4H-SiC in P63mc, Ir on Si's site, 4H polytype, hexagonal (h) Si site, charge +1, no free-carrier scattering, 1e20 defects/cm³ by PBEsol (partly with r2SCAN force constants) + T-matrix and Boltzmann transport (remark: the same calculation in r2SCAN missed its lab check on dopants that give free carriers; from a small supercell, whose images affect the defect strongly; the force constants are rough) → mean inverse phonon lifetime at 2 THz from the defect mass difference alone 4.8 ns⁻¹, mean inverse phonon lifetime at 3 THz from the defect mass difference alone 71 ns⁻¹, mean inverse phonon lifetime at 4 THz from the defect mass difference alone 780 ns⁻¹, mean inverse phonon lifetime at 6 THz from the defect mass difference alone 110 ns⁻¹, mean inverse phonon lifetime at 8 THz from the defect mass difference alone 60 ns⁻¹, mean inverse phonon lifetime at 12 THz from the defect mass difference alone 67 ns⁻¹